According to r2SCAN meta-GGA, Hf3Fe2Cu [P4/mmm] has a K0 of 138 GPa.
According to r2SCAN meta-GGA, YMg2Pt4Al [R-3m] has a L* value of 85, a CIELAB a* of 1, a b* value of 9 and a chroma (C*ab) of 9.